First-principles data

At the CHGNet 0.3.0 (machine-learned potential) level, silica [C2/c, no. 15] (-2.25% equibiaxial strain in (001)) shows an average in-plane normal stress (+ tensile, − compressive) of -1.501 GPa.
According to PBE+D3(BJ), S₅Se₃SnTaW₂ [P3m1, no. 156] (ε_biax = +2.4% in the (0001) plane, all other strains zero) has an average in-plane normal stress (+ tensile, − compressive) of 4.125 GPa.
According to DFT (PBEsol), scheelite-type hafnium germanate (+1.5% equibiaxial strain in (001)) has an average in-plane normal stress (+ tensile, − compressive) of 7.123 GPa.
According to rev-vdW-DF2, MoTe₄W [P6̄m2, no. 187] (+1.5% equibiaxial strain in (0001)) has an average in-plane normal stress (+ tensile, − compressive) of 2.168 GPa.
At the DFT (PBE) level, CdHg₅S₆ [Pm, no. 6] (ε_biax = -2.25% in the (001) plane, all other strains zero) shows an average in-plane normal stress (+ tensile, − compressive) of -2.888 GPa.
According to DFT (PBE), α-silicon nitride (-1.5% equibiaxial strain in (0001)) has an average in-plane normal stress (+ tensile, − compressive) of -7.216 GPa.
At the DFT (PBE) level, LuGaO3 [P63/mmc] (-2.4% biaxial strain in the (11-20) plane) shows an average in-plane normal stress (+ tensile, − compressive) of -6.224 GPa.
According to LAK, cadmium oxide [F4̄3m, no. 216] (+0.75% equibiaxial strain in (001)) has an average in-plane normal stress (+ tensile, − compressive) of 0.352 GPa.